Computed values

1. bare (110) face of tungsten, reaction Hf(NO3)4 → HfN4O12* (with its ring open) at a full inhibitor layer of aniline (bound by aniline → C6H6N* + ½ H2; 2.7 per nm²), 1.48 nm² periodic slab model: optB88-vdW//r2SCAN+rVV10 (remark: not checked against measurements; the inhibitors move aside, over an unknown barrier) ΔE, separated reactants → adsorbed products -5.02 eV
2. hydroxylated monoclinic ZrO2(-111), with 4.5 bridging OH per nm², reaction [C4H10O3P]H* + Hf(NMe2)4 → [C4H10O3P]Hf(NMe2)3* + HNMe2 (Hf(NMe2)4 = tetrakis(dimethylamido)hafnium) at a full inhibitor layer of butylphosphonic acid (bound by BuPO3H2 + OH* → PC4H10O3* + H2O; 4.5 per nm²), less one molecule per cell,, 1.33 nm² cell: r2SCAN+rVV10 (remark: not checked against measurements; the reference layer relaxed to a lower form; the top may be a constrained point on the way into the layer) barrier height measured from the adsorbed state 0.10 eV